(010)-oriented Ti3C2O surface in C2/m, no. 12, 13.6 Å thick layer by LDA → calculated band gap 0.00 eV